First-principles data

With ωB97M-V/SMD//B3LYP-D4 with no outer waters, we obtain for the aqueous [Rh(C3H4N2)(H2O)5]³⁺ ion (octahedral, singlet, ligand bound by 1 ring N, protonated at ring N; ligand, in any protonation state: pyrazole) a Rh–N(ring) Wiberg bond index of 0.51, a lowest Rh–OH2 Wiberg bond index of 0.29 and a highest Wiberg bond index (WBI) between Rh and a coordinated water molecule of 0.37.